First-principles data

We ran HSE06 on r2SCAN geometries on an O atom (bonded to 3 Ga; 2.87 Å from the defect) at an O vacancy (charge 0; the missing O was bonded to 3 Ga; nearest metals Ga at 1.5 Å, Ga at 1.6 Å, Ga at 2.2 Å, Ga at 3.1 Å and Zn at 3.5 Å) in amorphous Ga-Zn oxide (Ga:Zn = 5:1) (remark: such values missed their lab check; a learned potential made the glass) and found that its C_Q(¹⁷O) is 5.60 MHz.

We ran HSE06 on r2SCAN geometries on an O atom (bonded to 1 In and 3 Zn; 3.38 Å from the defect) at an O vacancy with one H 4.2 Å away (charge -1; as H on metal; the missing O was bonded to 1 In and 2 Ga; the metals nearest to the vacant site are Zn at 1.7 Å, In at 1.8 Å, In at 2.3 Å, In at 2.4 Å and Ga at 3.5 Å) in amorphous InGaZnO_x (In/Ga/Zn molar ratio 4/1/1) (remark: such values missed their lab check; a learned potential made the glass; metals trap two of the electrons, and in HSE06 such forms are almost never as stable as charge +1) and found that its C_Q(¹⁷O) is 1.26 MHz.

When an O atom (bonded to 4 In; 3.15 Å from the defect) at interstitial H (charge +1; as a hydroxyl; nearest metals Ga at 2.6 Å, In at 2.7 Å, In at 2.8 Å, In at 2.8 Å and Ga at 3.1 Å) in amorphous In-Ga mixed oxide with a molar In-to-Ga ratio of 2:1 is calculated with HSE06 on r2SCAN geometries (remark: such values missed their lab check; a learned potential made the glass), the C_Q(¹⁷O) is 2.71 MHz.

We ran r2SCAN with semicore states on an O atom (bonded to 2 In and 1 Ga at 1.80 to 2.22 Å) in amorphous In-Ga oxide (In:Ga = 1:2) (defect-free, quenched sample 7) (remark: such values missed their lab check; a learned potential made the glass) and found that its C_Q(¹⁷O) is 4.32 MHz.

When an O atom (bonded to 4 Zn at 1.97 to 2.10 Å) in amorphous InGaZnO_x (In/Ga/Zn molar ratio 2/1/3) (quenched sample no. 3, free of defects) is calculated with LAK on r2SCAN geometries (remark: such values missed their lab check; a learned potential made the glass), the C_Q(¹⁷O) is 2.39 MHz.

When an O atom (bonded to 1 In and 2 Ga; 3.04 Å from the defect) at an O vacancy with one H 2.7 Å away (charge -1; as H on metal; the missing O was bonded to 1 Ga and 2 Zn; the metals nearest to the vacant site are Ga at 1.4 Å, Zn at 1.8 Å, Ga at 2.9 Å, Zn at 3.4 Å and Ga at 3.7 Å) in low-density a-InGaZnO₄ (ρ = 5.53 g/cm³) is calculated with r2SCAN (remark: such values missed their lab check; a learned potential made the glass; metals trap two of the electrons, and in HSE06 such forms are almost never as stable as charge +1), the C_Q(¹⁷O) is 5.01 MHz and the EFG tensor asymmetry is 0.33.

We ran LAK on r2SCAN geometries on an O atom (bonded to 1 Ga and 3 Zn; 2.75 Å from the defect) at an O vacancy (charge +2; the missing O was bonded to 2 Ga and 1 Zn; nearest metals Zn at 1.6 Å, Ga at 2.2 Å, Ga at 2.6 Å, Zn at 3.2 Å and Ga at 3.3 Å) in amorphous Ga-Zn mixed oxide with a molar Ga-to-Zn ratio of 1:1 (remark: such values missed their lab check; a learned potential made the glass; includes a lasting rearrangement of the glass) and found that its C_Q(¹⁷O) is 1.39 MHz.

We ran LAK on r2SCAN geometries on an O atom (bonded to 3 In and 1 Zn; to 4 In and 1 Zn without the defect; 3.67 Å from the defect) at interstitial H (charge +1; as a hydroxyl; nearest metals Ga at 2.3 Å, In at 2.7 Å, In at 2.7 Å, In at 2.9 Å and In at 2.9 Å) in amorphous In-Ga-Zn oxide (In:Ga:Zn = 3:1:2) (remark: such values missed their lab check; a learned potential made the glass; includes a lasting rearrangement of the glass) and found that its C_Q(¹⁷O) is 2.37 MHz.

When an O atom (bonded to 1 In and 2 Ga; 2.86 Å from the defect) at an O vacancy (charge 0; the missing O was bonded to 4 Ga; nearest metals Ga at 1.5 Å, Ga at 2.0 Å, Ga at 2.3 Å, Ga at 2.4 Å and Ga at 3.3 Å) in amorphous In-Ga mixed oxide with a molar In-to-Ga ratio of 1:5 is calculated with LAK on r2SCAN geometries (remark: such values missed their lab check; a learned potential made the glass), the C_Q(¹⁷O) is 5.68 MHz.

We ran LAK on r2SCAN geometries on an O atom (bonded to 3 In; 3.56 Å from the defect) at an O vacancy with one H 2.5 Å away (charge -1; as H on metal; the missing O was bonded to 3 In; the metals nearest to the vacant site are In at 1.7 Å, In at 2.0 Å, In at 2.5 Å, In at 3.3 Å and In at 4.0 Å) in In₂O₃ in the amorphous phase (remark: such values missed their lab check; a learned potential made the glass; it may ionize in a larger cell; metals trap two of the electrons, and in HSE06 such forms are almost never as stable as charge +1) and found that its C_Q(¹⁷O) is 4.79 MHz.

We ran r2SCAN with semicore states on an O atom (bonded to 3 Ga at 1.89 to 2.07 Å) in Ga₂O₃ in the amorphous phase (quenched sample no. 6, free of defects) (remark: such values missed their lab check; a learned potential made the glass) and found that its C_Q(¹⁷O) is 4.48 MHz.

When an O atom (bonded to 2 In and 2 Zn; 3.63 Å from the defect) at two interstitial H from a split H2 (charge 0; as one H on metal and a hydroxyl; the metals nearest to either H are Zn at 1.6 Å, Zn at 2.5 Å, In at 2.6 Å, In at 2.6 Å and In at 2.8 Å) in amorphous InGaZnO_x (In/Ga/Zn molar ratio 1/1/2) is calculated with LAK on r2SCAN geometries (remark: such values missed their lab check; a learned potential made the glass), the C_Q(¹⁷O) is -1.71 MHz.

We ran r2SCAN with semicore states on an O atom (bonded to 2 In and 2 Zn at 1.93 to 2.29 Å) in amorphous In-Zn mixed oxide with a molar In-to-Zn ratio of 1:5 (quenched sample no. 4, free of defects) (remark: such values missed their lab check; a learned potential made the glass) and found that its C_Q(¹⁷O) is 1.70 MHz.

We ran r2SCAN on an O atom (bonded to 4 In; 3.41 Å from the defect) at an O vacancy holding one H (charge -1; as H on metal; the missing O was bonded to 1 In, 2 Ga and 1 Zn; nearest metals Ga at 1.6 Å, Ga at 1.6 Å, Zn at 2.1 Å, In at 2.1 Å and In at 3.7 Å) in amorphous InGaZnO_x (In/Ga/Zn molar ratio 2/1/1) (remark: such values missed their lab check; a learned potential made the glass; it may ionize in a larger cell; metals trap two of the electrons, and in HSE06 such forms are almost never as stable as charge +1; the sign means little, as η is near 1) and found that its C_Q(¹⁷O) is 2.98 MHz and its EFG tensor asymmetry is 0.98.

We ran r2SCAN on an O atom (bonded to 1 Ga and 2 Zn; 3.34 Å from the defect) at an O vacancy (charge 0; the missing O was bonded to 4 Zn; nearest metals Zn at 1.5 Å, Zn at 1.6 Å, Zn at 1.7 Å, Zn at 2.9 Å and Zn at 3.2 Å) in amorphous InGaZnO_x (In/Ga/Zn molar ratio 5/1/6) (remark: such values missed their lab check; a learned potential made the glass) and found that its C_Q(¹⁷O) is 5.18 MHz and its EFG tensor asymmetry is 0.36.

We ran r2SCAN on an O atom (bonded to 2 Ga and 1 Zn; 3.74 Å from the defect) at an O vacancy holding two H (charge +2; as one H on metal and a hydroxyl; the missing O was bonded to 1 In, 2 Ga and 1 Zn; nearest metals Ga at 1.8 Å, Ga at 2.3 Å, In at 2.4 Å, Zn at 2.8 Å and Ga at 3.4 Å) in amorphous In-Ga-Zn oxide (In:Ga:Zn = 2:3:1) (remark: such values missed their lab check; a learned potential made the glass) and found that its C_Q(¹⁷O) is 4.50 MHz and its EFG tensor asymmetry is 0.43.